Crystal, Symmetry, Method, Result
VW, No. 74, r2SCAN, number of 3d electrons per vanadium atom in filled states 3.9; occupied V 3d band centre relative to E_F -1.55 eV; number of 5d electrons per tungsten atom in filled states 5.1; occupied W 5d band centre relative to E_F -2.29 eV
TiCrRhAl, No. 216, r2SCAN, number of 3p electrons per aluminum atom in filled states 2.5; occupied Al 3p band centre relative to E_F -3.53 eV